Computed values

Cu₂LaO₄S₂Sb₂ in I4/mmm, point defect V_Sb⁰, 44-atom supercell, referenced to the pure elements by DFT-r2SCAN (remark: doubtful: it includes the strain energy of another functional's geometry) => ΔEf 2.20 eV
HfO₄Sn in Cmmm, point defect Oᵢ⁰, 48-atom supercell, referenced to the pure elements by DFT-HSE06 (remark: doubtful: it includes the strain energy of another functional's geometry) => ΔEf 2.01 eV
Sr2CaCu2 in P4/mbm, neutral B interstitial, 30-atom cell, from the pure elements by r2SCAN+D3(BJ)-ATM => ΔEf 0.97 eV
ordered Ge₀.₂₅Si₀.₇₅ in Pmm2, point defect V_Si⁰ (next to 2 Ge and 2 Si), Ge-rich limit, 32-atom supercell by PET-OMat-S (machine-learned potential) => ΔEf 3.05 eV
Cd₄S₃Te₃Zn₂ in P1, point defect V_S⁰ (next to 3 Cd and 1 Zn), 24-atom supercell, referenced to the pure elements by DFT-r2SCAN => ΔEf 3.26 eV
Li2BiSbTe4 in P2/m, neutral F interstitial, 32-atom cell, from the pure elements by DFT (LDA) (remark: doubtful: it includes the strain energy of another functional's geometry) => ΔEf -2.73 eV
Co3NiSiGe in Pmn21, neutral Si vacancy, 24-atom cell, from the pure elements by DFT-HSE06 (remark: doubtful: it includes the strain energy of another functional's geometry) => ΔEf 1.79 eV
Ca₄InZn₃ in I4/mmm, point defect V_Zn⁰ (site 2 of 2), 32-atom supercell, referenced to the pure elements by DFT-r2SCAN => ΔEf 0.87 eV
Mg2Si in P4/nmm, neutral Mg-on-Si antisite, 24-atom cell, Mg-rich by DFT-HSE06 (remark: doubtful: it includes the strain energy of another functional's geometry) => ΔEf 1.24 eV
In₅Sr in P6/mmm, point defect Sr_In⁰ (14-fold site), Sr-rich limit, 36-atom supercell by DFT-PBEsol (remark: doubtful) => ΔEf -1.39 eV
BaPdSi₂Sn in I4mm, point defect Pd_Si⁰, 25-atom supercell, referenced to the pure elements by TM (remark: doubtful: it includes the strain energy of another functional's geometry) => ΔEf 0.22 eV
C₃MoSi₂ in P6₃mc, point defect V_C⁰ (next to 3 Mo and 1 Si), 48-atom supercell, referenced to the pure elements by DFT-PBEsol => ΔEf 0.89 eV